Simulation summary

r2SCAN meta-GGA predicts that S substituting for As (site 2 of 5) in In4Al3P2As5 (P1) (1 in 10) has a lattice constant a of 4.131 Å, a lattice constant b of 7.158 Å, a lattice constant c of 12.48 Å, a mean distance from the doped site to its 4 nearest neighbours of 2.590 Å and a change in volume per atom of 0.122 %.
r2SCAN meta-GGA predicts that a substitutional Ru impurity at the Ni site (site 1 of 3) in Pt5Ni3Si8 (No. 6) (1 in 6) has a lattice constant a of 5.428 Å, a lattice constant b of 3.507 Å, a lattice constant c of 11.78 Å, a mean distance from the doped site to its 10 nearest neighbours of 2.587 Å and a change in volume per atom of 0.839 %.